First-principles data

Formula; Symmetry; Case; Functional; Result
Cl₄MoOTl; C2; +1.5% biaxial strain in the (100) plane, other dimensions held; PBEsol+DMFT; "maximum PM-phase persistent d-shell moment 0.907 μB; largest instantaneous d-shell moment m_inst 1.720 μB"
ruthenium aluminide; P4/mmm; -; PBEsol+DMFT; "maximum PM-phase persistent d-shell moment 0.145 μB; largest instantaneous d-shell moment m_inst 1.410 μB; mass enhancement m*/m 1.210"
FeRuSiZr; F4̄3m; -; PBEsol+DMFT; "maximum PM-phase persistent d-shell moment 0.000 μB; largest instantaneous d-shell moment m_inst 1.644 μB"
Cd₂S₂Se₂Ti; Fmm2; on the lattice of Cd2SnSe2S2; PBEsol+DMFT; "maximum PM-phase persistent d-shell moment 0.000 μB; largest instantaneous d-shell moment m_inst 1.471 μB"
Cu₄Ru; R3̄m; -; PBEsol+DMFT; "maximum PM-phase persistent d-shell moment 0.297 μB; largest instantaneous d-shell moment m_inst 1.552 μB; mass enhancement m*/m 1.223"
GeNbW; P6̄2m; -; PBEsol+DMFT; "maximum PM-phase persistent d-shell moment 0.000 μB; largest instantaneous d-shell moment m_inst 1.701 μB; mass enhancement m*/m 1.033"
BaSrRh2Co2As4; C222; -; PBEsol+DMFT; "maximum PM-phase persistent d-shell moment 0.348 μB; largest instantaneous d-shell moment m_inst 1.470 μB; mass enhancement m*/m 1.326"
NiRu; P4/mmm; -; PBEsol+DMFT; "maximum PM-phase persistent d-shell moment 0.212 μB; largest instantaneous d-shell moment m_inst 1.584 μB; mass enhancement m*/m 1.389"
CuNi₃Sn₂; P6/mmm; -; PBEsol+DMFT; "maximum PM-phase persistent d-shell moment 0.077 μB; largest instantaneous d-shell moment m_inst 0.962 μB; mass enhancement m*/m 1.327"
TiAuIn2; P4/mmm; -2.4% uniaxial strain along [001]; PBEsol+DMFT; "maximum PM-phase persistent d-shell moment 0.253 μB; largest instantaneous d-shell moment m_inst 1.714 μB; mass enhancement m*/m 1.234"
In₂O₂Sn₅Ti; I4/mmm; -; PBEsol+DMFT; "maximum PM-phase persistent d-shell moment 0.324 μB; largest instantaneous d-shell moment m_inst 1.452 μB; mass enhancement m*/m 1.169"
C₄Sn₃Ti; P3m1; -; PBEsol+DMFT; "maximum PM-phase persistent d-shell moment 0.000 μB; largest instantaneous d-shell moment m_inst 1.445 μB"
Co₄Rh; I4/m; +1% biaxial strain in the (001) plane; PBEsol+DMFT; "maximum PM-phase persistent d-shell moment 0.876 μB; largest instantaneous d-shell moment m_inst 1.677 μB; mass enhancement m*/m 2.381"
Al₂CrN₃; C2/m; on the lattice of Sc2CrN3; PBEsol+DMFT; "maximum PM-phase persistent d-shell moment 2.979 μB; largest instantaneous d-shell moment m_inst 3.158 μB"
Ge₃NbPt₂; Pm; -; PBEsol+DMFT; "maximum PM-phase persistent d-shell moment 0.081 μB; largest instantaneous d-shell moment m_inst 1.737 μB; mass enhancement m*/m 1.052"
V4N2AsSb; P-6m2; -; PBEsol+DMFT; "maximum PM-phase persistent d-shell moment 0.365 μB; largest instantaneous d-shell moment m_inst 1.867 μB; mass enhancement m*/m 1.410"
ZrMo4VN6; R3; -; PBEsol+DMFT; "maximum PM-phase persistent d-shell moment 0.294 μB; largest instantaneous d-shell moment m_inst 1.750 μB; mass enhancement m*/m 1.193"
Mn2Ge; P63/mmc; +1% biaxial strain in the (0001) plane, other dimensions held; PBEsol+DMFT; "maximum PM-phase persistent d-shell moment 3.315 μB; largest instantaneous d-shell moment m_inst 3.520 μB"
MoSi₄W; P4/mmm; -; PBEsol+DMFT; "maximum PM-phase persistent d-shell moment 0.000 μB; largest instantaneous d-shell moment m_inst 1.662 μB; mass enhancement m*/m 1.029"
BaP₂Rh₂; I4/mmm; -; PBEsol+DMFT; "maximum PM-phase persistent d-shell moment 0.088 μB; largest instantaneous d-shell moment m_inst 1.206 μB; mass enhancement m*/m 1.070"
AgAsCuO₄; I4̄; -; PBEsol+DMFT; "maximum PM-phase persistent d-shell moment 0.888 μB; largest instantaneous d-shell moment m_inst 0.961 μB"
CrF₆Pb; R3̄; on the lattice of PbMoF6; PBEsol+DMFT; "maximum PM-phase persistent d-shell moment 2.873 μB; largest instantaneous d-shell moment m_inst 3.026 μB"
TiZr3Ga2; Fmm2; -; PBEsol+DMFT; "maximum PM-phase persistent d-shell moment 0.259 μB; largest instantaneous d-shell moment m_inst 1.638 μB; mass enhancement m*/m 1.092"
Cr₅W; Cmmm; -; PBEsol+DMFT; "maximum PM-phase persistent d-shell moment 0.242 μB; largest instantaneous d-shell moment m_inst 2.080 μB; mass enhancement m*/m 1.308"